First-principles data

Crystal	Space group	Functional	Result
Au5MnY3	R-3	r²SCAN	electrons per atom (filled shells, Y 4d) 2.2; band centre from the Fermi level (filled shells, Y 4d) -2.81 eV; electrons per atom (filled shells, Mn 3d) 5.4; band centre from the Fermi level (filled shells, Mn 3d) -3.55 eV; electrons per atom (filled shells, Au 5d) 9.6; band centre from the Fermi level (filled shells, Au 5d) -5.06 eV
AgEuP	P63/mmc	r²SCAN	electrons per atom (filled shells, Eu 5d) 1.6; electrons per atom (filled shells, Eu 4f) 6.9; band centre from the Fermi level (filled shells, Eu 4f) -0.39 eV; electrons per atom (filled shells, Ag 4d) 9.7; band centre from the Fermi level (filled shells, Ag 4d) -5.92 eV; electrons per atom (filled shells, P 3p) 4.0
Cd2K2O3	P21/c	r²SCAN	electrons per atom (filled shells, K 3p) 6.0; band centre from the valence band top (filled shells, K 3p) -12.79 eV; electrons per atom (filled shells, Cd 4d) 9.9; band centre from the valence band top (filled shells, Cd 4d) -6.75 eV; electrons per atom (filled shells, O 2p) 5.3; band centre from the valence band top (filled shells, O 2p) -1.38 eV
SnSb2O3Br2	P21/m	r2SCAN+rVV10	electrons per atom (filled shells, Sb 5p) 1.6; band centre from the valence band top (filled shells, Sb 5p) -3.80 eV; electrons per atom (filled shells, O 2p) 5.0; band centre from the valence band top (filled shells, O 2p) -3.74 eV; electrons per atom (filled shells, Br 4p) 5.4; band centre from the valence band top (filled shells, Br 4p) -1.75 eV
Ga3CrSc2	P63/mmc	r²SCAN	electrons per atom (filled shells, Ga 4p) 2.5; band centre from the Fermi level (filled shells, Ga 4p) -3.23 eV
CsPdCl3	Ibam	r2SCAN+rVV10	electrons per atom (filled shells, Cs 5p) 6.0; band centre from the valence band top (filled shells, Cs 5p) -6.96 eV; electrons per atom (filled shells, Pd 4d) 8.8; band centre from the valence band top (filled shells, Pd 4d) -1.56 eV; electrons per atom (filled shells, Cl 3p) 5.5; band centre from the valence band top (filled shells, Cl 3p) -2.56 eV
AgRh2Y4	R-3m	r²SCAN	electrons per atom (filled shells, Y 4d) 2.0; band centre from the Fermi level (filled shells, Y 4d) -2.01 eV; electrons per atom (filled shells, Rh 4d) 8.4; band centre from the Fermi level (filled shells, Rh 4d) -2.54 eV; electrons per atom (filled shells, Ag 4d) 9.7; band centre from the Fermi level (filled shells, Ag 4d) -5.61 eV
lanthanum diarsenide	Cc	r²SCAN	electrons per atom (filled shells, La 5d) 2.0; electrons per atom (filled shells, La 4f) 0.2; band centre from the valence band top (filled shells, La 4f) -1.20 eV; electrons per atom (filled shells, As 4s) 1.6; band centre from the valence band top (filled shells, As 4s) -10.16 eV; electrons per atom (filled shells, As 4p) 3.5
NbPSe	Immm	r²SCAN	electrons per atom (filled shells, Nb 4d) 4.2; band centre from the Fermi level (filled shells, Nb 4d) -3.68 eV; electrons per atom (filled shells, P 3p) 3.5; band centre from the Fermi level (filled shells, P 3p) -4.54 eV; electrons per atom (filled shells, Se 4p) 4.4; band centre from the Fermi level (filled shells, Se 4p) -4.06 eV
Pa4Na3KO12	Im-3	r²SCAN	electrons per atom (filled shells, O 2p) 4.7; band centre from the valence band top (filled shells, O 2p) -1.78 eV
Rh3YB2	P6/mmm	r²SCAN	electrons per atom (filled shells, Y 4d) 1.9; band centre from the Fermi level (filled shells, Y 4d) -2.91 eV; electrons per atom (filled shells, Rh 4d) 8.2; band centre from the Fermi level (filled shells, Rh 4d) -3.32 eV; electrons per atom (filled shells, B 2p) 2.4; band centre from the Fermi level (filled shells, B 2p) -4.33 eV
Cs3Mo6O38P10	P-1	r2SCAN+U	electrons per atom (filled shells, Cs 5p) 6.0; band centre from the Fermi level (filled shells, Cs 5p) -7.83 eV; electrons per atom (filled shells, Mo 4d) 3.8; band centre from the Fermi level (filled shells, Mo 4d) -4.28 eV; electrons per atom (filled shells, P 3p) 1.1; band centre from the Fermi level (filled shells, P 3p) -7.24 eV
In3Fe2Y12	I4/mmm	r²SCAN	electrons per atom (filled shells, Y 4d) 2.0; band centre from the Fermi level (filled shells, Y 4d) -1.38 eV; electrons per atom (filled shells, Fe 3d) 6.8; band centre from the Fermi level (filled shells, Fe 3d) -2.35 eV; electrons per atom (filled shells, In 5s) 1.2; band centre from the Fermi level (filled shells, In 5s) -5.73 eV
Pt2FeO6	P-31m	r²SCAN	electrons per atom (filled shells, Fe 3d) 5.8; band centre from the Fermi level (filled shells, Fe 3d) -4.31 eV; electrons per atom (filled shells, Pt 5d) 7.5; band centre from the Fermi level (filled shells, Pt 5d) -4.28 eV; electrons per atom (filled shells, O 2p) 4.9; band centre from the Fermi level (filled shells, O 2p) -3.93 eV
Ti4ZnC2Bi	P-6m2	r²SCAN	electrons per atom (filled shells, Bi 6s) 1.7; band centre from the Fermi level (filled shells, Bi 6s) -12.03 eV; electrons per atom (filled shells, Bi 6p) 3.5
BaSn(PO4)2	C2/m	r²SCAN	electrons per atom (filled shells, P 3p) 1.1; band centre from the valence band top (filled shells, P 3p) -4.82 eV; electrons per atom (filled shells, O 2p) 5.1; band centre from the valence band top (filled shells, O 2p) -2.58 eV